DFT results

Formula, Case, Theory, Remark, Activation barrier from the separately adsorbed reactants [eV]
reaction MoF₂* + H* → MoF* + HF* on the Mo(321) surface, -, RPBE//rev-vdW-DF2, "the path may rise further; only an estimate, as no saddle converged", 2.23
reaction MoF5* + SiCl3* → MoF4* + SiCl3F* on Si-terminated hexagonal MoSi2(10-11), -, optB88-vdW//rev-vdW-DF2, the same calculation in rev-vdW-DF2 missed its lab check; the surface itself rearranges; further bonds break past the saddle, 1.46
AlH₃F(ads) + TiF₃(ads) → TiHF₃(ads) + AlH₂F(ads) on Al-terminated γ-TiAl(110), -, r²SCAN+rVV10//rev-vdW-DF2, "the same calculation in rev-vdW-DF2 missed its lab check; a bond is so stretched that an adsorbate may be little more than its pieces; the energy of spin polarization is rev-vdW-DF2's; the barrier may be far too high, as the path may not begin at the reactant's lowest pose; the path may not begin at the reactant's pose; the slab's lower magnetic state isn't used", 0.66
reaction CCHCHCCCH₂CC* + O* → CCHCHCCCHCC* + OH* on the Ir(211) surface, -, optB88-vdW//rev-vdW-DF2, the same calculation in rev-vdW-DF2 missed its lab check, 1.89
the reaction NH* + O* → OH* + N* on Al-terminated Al3Ti(110), -, r²SCAN+rVV10//rev-vdW-DF2, the same calculation in rev-vdW-DF2 missed its lab check; the top lies below the separated reactants or products, 1.14
the reaction CuH* + H* → Cu* + H2* on Cu(111), -, r²SCAN+rVV10//rev-vdW-DF2, the same calculation in rev-vdW-DF2 missed its lab check, 0.86
the reaction C6H6* + O* → cyclo[CCHCHCHCHCH]* + OH* on Rh(211), -, rev-vdW-DF2, this method missed its lab check, 1.32
reaction W(CH₃)Cl₅* + H* → WCl₅* + CH₄* on the W(110) surface, -, RPBE//rev-vdW-DF2, "the path may rise further; the barrier may be far too high, as the path may not begin at the reactant's lowest pose; only an estimate, as no saddle converged; the top lies below the separated reactants or products", -0.07
reaction CCH₂CH₂CH(O)CHC* + O* → CCH₂CHCH(O)CHC* + OH* on the Ru(0001) surface, -, RPBE//rev-vdW-DF2, -, 2.26
H₂(ads) + Br(ads) → HBr(ads) + H(ads) on Si-terminated TaSi₂(10-12), -, optB88-vdW//rev-vdW-DF2, "the same calculation in rev-vdW-DF2 missed its lab check; a lower path, on which other bonds change too, may exist", 1.27
the reaction TaNBr4* + H* → TaNBr3* + HBr* on N-terminated ε-TaN(10-11), -, r²SCAN+rVV10//rev-vdW-DF2, "the same calculation in rev-vdW-DF2 missed its lab check; close to its periodic image, so may depend on the cell's size; the barrier may be far too high, as the path may not begin at the reactant's lowest pose; only an estimate, as no saddle converged", 3.49
Ni(tmeda)Cl₂* + AlI₃* → Ni(tmeda)Cl* + AlClI₃* on the Al/Ni-terminated NiAl(110) surface, tmeda: tetramethylethylenediamine, rev-vdW-DF2, this method missed its lab check; the saddle is mainly another motion than the bond's breaking; further bonds break past the saddle; the top lies below the separated reactants or products, -0.07
reaction Ti(CH3CH(CH3)O)4* + H* → Ti(CH3CH(CH3)O)3* + CH3CH(CH3)OH* on Si-terminated C49-TiSi2(021) (axes a < c < b), -, optB88-vdW//rev-vdW-DF2, "the same calculation in rev-vdW-DF2 missed its lab check; the saddle is only one stage's, and another may be higher; a lower path, on which other bonds change too, may exist; DFT didn't follow the whole path", 2.14
elementary step Al(CH₃)₂Cl* + ScCl₃* → Al(CH₃)₂Cl₂* + ScCl₂* on Al/Sc-terminated Al₃Sc(111), -, optB88-vdW//rev-vdW-DF2, "the same calculation in rev-vdW-DF2 missed its lab check; only an estimate, as no saddle converged", 1.06
elementary step *RhCl(PF₃)₂ + *Al → *Rh(PF₃)₂ + *AlCl on the Al–Rh-terminated (110) surface of RhAl, -, RPBE//rev-vdW-DF2, -, 0.24
reaction HfI* + H* → Hf* + HI* on Si-terminated HfSi(210) (axes b < c < a), -, r²SCAN+rVV10//rev-vdW-DF2, "the same calculation in rev-vdW-DF2 missed its lab check; only an estimate, as no saddle converged", 2.92
the reaction Al(CH3CH(CH2)CH3)3I* + Cu* → Al(CH3CH(CH2)CH3)2I* + Cu(CH3CH(CH2)CH3)* on Al-terminated θ-CuAl2(001), -, r²SCAN+rVV10//rev-vdW-DF2, "the same calculation in rev-vdW-DF2 missed its lab check; the surface itself rearranges; the saddle is only one stage's, and another may be higher; DFT didn't follow the whole path; the saddle is mainly another motion than the bond's breaking", 0.55
the reaction Ru(acac)2* + H* → Ru(acac)* + Hacac* on Al-terminated RuAl(100), "Hacac: acetylacetone (enol), acac: acetylacetonate", RPBE//rev-vdW-DF2, "only an estimate, as no saddle converged", 2.16
the reaction 2 NH* → NH2* + N* on N/Ti-terminated TiN(100), -, optB88-vdW//rev-vdW-DF2, the same calculation in rev-vdW-DF2 missed its lab check, 1.26
the reaction acac* + H2O* → Hacac* + OH* on Co(0001), "Hacac: acetylacetone (enol), acac: acetylacetonate", RPBE//rev-vdW-DF2, -, 0.52
surface reaction Ta(CH₃)₃Cl₂* + Al(CH₃)₃* ⟶ Al(CH₃)₃Cl* + Ta(CH₃)₃Cl* on the Al-terminated Al₃Ta(110) slab, -, RPBE//rev-vdW-DF2, "an adsorbed state has a lower form, perhaps behind a barrier; DFT didn't follow the whole path", 0.84
surface reaction WOCl₄(ads) + SiI₃(ads) → WOCl₃(ads) + SiClI₃(ads) on Si-terminated tetragonal WSi₂(112), -, rev-vdW-DF2, "this method missed its lab check; close to its periodic image, so may depend on the cell's size; the barrier may be far too high, as the path may not begin at the reactant's lowest pose; only an estimate, as no saddle converged; further bonds break past the saddle", 1.06